Computed values

Task: estimate the PBE+rVV10L result for the (100) facet of C54 TiGe2 (#70) (6.2 Å film).
Answer: work function φ 4.08 eV